Simulation summary

GaSrLiAs2 (P2/m) / r²SCAN / heat of formation -0.9 eV/atom
La2RhBr2 (R-3m) / r2SCAN+D3 / heat of formation -1.5 eV/atom
Co17Gd2 (R-3m) / r²SCAN / heat of formation -0.1 eV/atom
GaMnCu2 (Fm-3m) / r²SCAN / heat of formation -0.1 eV/atom